Computed values

the reaction CH2C(CH)CH2* + O* → CH2C(C)CH2* + OH* on Ru(0001) / RPBE//rev-vdW-DF2 / reaction barrier referenced to the separately adsorbed reactants 1.47 eV
reaction Mo(CH3)Cp2Cl* + H* → MoCp2Cl* + CH4* on Mo(110) / optB88-vdW//rev-vdW-DF2 (remark: the same calculation in rev-vdW-DF2 missed its lab check; the barrier may be far too high, as the path may not begin at the reactant's lowest pose) / reaction barrier referenced to the separately adsorbed reactants 2.20 eV